Calculated properties

At the r2SCAN meta-GGA level, a periodically ordered alloy containing 1 Sb_P per 8 P lattice sites in InP (indium phosphide) (F-43m, No. 216) (cell formula In8P7Sb, SG F-43m, charge 0) (remark: good to about 1 Å³) shows a volume change per Sb atom relative to the pure host of 17.4 Å3.